DFT results

formula; case; functional; remark; result
the reaction Rh(CO)2* → Rh(CO)* + CO* on Rh(100); -; harmonic transition-state theory on r2SCAN+rVV10//rev-vdW-DF2; "the same calculation in rev-vdW-DF2 missed its lab check on barriers; an earlier saddle may be higher"; "log10 of the forward rate constant in s⁻¹ (200 °C) 11.1; log10 of the forward rate constant in s⁻¹ (300 °C) 11.3; log10 of the forward rate constant in s⁻¹ (400 °C) 11.4; log10 of the backward rate constant in s⁻¹ (300 °C, per site at unit coverages) 12.2"
reaction Ru(cyclo[C(C(CH3)2)CHCHC(CH3)CHCH])* → Ru* + cyclo[C(C(CH3)2)CHCHC(CH3)CHCH]* on Ru(0001); -; harmonic transition-state theory on RPBE//rev-vdW-DF2; "an adsorbate's ring lies on the surface, and has nearly left its metal; the barrier may be too low, as DFT didn't follow the whole path"; "log10 of the forward rate constant in s⁻¹ (200 °C) 5.6; log10 of the forward rate constant in s⁻¹ (300 °C) 6.7; log10 of the forward rate constant in s⁻¹ (400 °C) 7.4"
reaction Mo(PhEt)2* → Mo(cyclo[C(CHCH3)CHCHCHCHCH])(PhEt)* + H* on Mo(321); PhEt: ethylbenzene; harmonic transition-state theory on r2SCAN+rVV10//rev-vdW-DF2; "the same calculation in rev-vdW-DF2 missed its lab check on barriers; an adsorbate's ring lies on the surface, and has nearly left its metal"; "log10 of the forward rate constant in s⁻¹ (200 °C) 9.2; log10 of the forward rate constant in s⁻¹ (300 °C) 9.8; log10 of the forward rate constant in s⁻¹ (400 °C) 10.2"
c-[CCH₂CH₂CCHCH₂CHCH]* + O* → c-[CCCH₂CH₂CCHCH₂CH]* + OH* on Ir(100); -; harmonic transition-state theory on RPBE//rev-vdW-DF2; -; "log10 of the forward rate constant in s⁻¹ (200 °C, per site at unit coverages) 5.7; log10 of the forward rate constant in s⁻¹ (300 °C, per site at unit coverages) 7.0; log10 of the forward rate constant in s⁻¹ (400 °C, per site at unit coverages) 8.0; log10 of the backward rate constant in s⁻¹ (300 °C, per site at unit coverages) 2.7"